When Al₉Cu₄Rh₂ in P3̄m1 is calculated with DFT-PBEsol, the density of states within about 0.4 eV of the Fermi level is 0.212 states/eV per atom.

When YNi4B in P6/mmm (at 2.5 GPa) is calculated with DFT-PBEsol, the density of states within about 0.4 eV of the Fermi level is 0.571 states/eV per atom.

When GaAlCu₃NiHf₂ in P3m1 (+2.25% biaxial strain parallel to (0001)) is calculated with SCAN, the density of states within about 0.4 eV of the Fermi level is 0.385 states/eV per atom.

When Hf6NO in P-3 (+2% biaxial strain in the (0001) plane, other dimensions held) is calculated with DFT-r2SCAN, the density of states within about 0.4 eV of the Fermi level is 0.504 states/eV per atom and the mean in-plane stress, positive in tension is 6.871 GPa.

When TiSe2 in Pa-3 is calculated with GFN1-xTB (tight binding), the density of states within about 0.4 eV of the Fermi level is 2.384 states/eV per atom, the shear modulus (Hill average) is 39.26 GPa, the Young's modulus (Hill average) is 100.5 GPa, the Poisson's ratio (Hill average) is 0.279, the longitudinal speed of sound in a polycrystal is 4.636 km/s and the transverse speed of sound in a polycrystal is 2.565 km/s.

We ran mBEEF on Pt₂VS₆ in R3̄ (FM state) and found that its density of states within about 0.4 eV of the Fermi level is 0.433 states/eV per atom, its spin polarisation near the Fermi level is 61.94 % and its largest spin moment on one atom is 1.519 μB.

When simple hexagonal Si in P6/mmm (started as Cmcm) is calculated with DFT (LDA), the density of states within about 0.4 eV of the Fermi level is 0.396 states/eV per atom.

When Ga₄Ni₃CoIr₄Fe₂Ti₂ in Fmm2 is calculated with DFT-r2SCAN, the density of states within about 0.4 eV of the Fermi level is 0.452 states/eV per atom, the spin polarisation near the Fermi level is -4.28 % and the largest spin moment on one atom is 2.943 μB.

We ran DFT-HSE06 on PuO in R-3m (+1.6% uniaxial strain along [1-100]) (remark: doubtful: the cells may be in different spin or electronic states, so their differences needn't come from the stated change) and found that its density of states within about 0.4 eV of the Fermi level is 0.238 states/eV per atom and its largest spin moment on one atom is 4.498 μB.

When MnAg9Au2 in P4/mmm (on the lattice of MnPd9Au2) is calculated with DFT-PBEsol, the density of states within about 0.4 eV of the Fermi level is 0.340 states/eV per atom, the spin polarisation near the Fermi level is -35.53 %, the largest spin moment on one atom is 3.803 μB, the magnetocrystalline anisotropy (positive for an easy axis) is -0.051 meV/atom, the magnetocrystalline anisotropy per volume (positive for an easy axis) is -0.546 MJ/m³ and the orbital moment of the most magnetic element is 0.000 μB.

We ran optB88-vdW on Ni₄Zr₂HfGe₄ in Immm and found that its density of states within about 0.4 eV of the Fermi level is 0.443 states/eV per atom.

When ZrHf₄S₉Te in P3m1 (-0.5% biaxial strain parallel to (0001)) is calculated with HSE06+D3(BJ), the density of states within about 0.4 eV of the Fermi level is 0.147 states/eV per atom.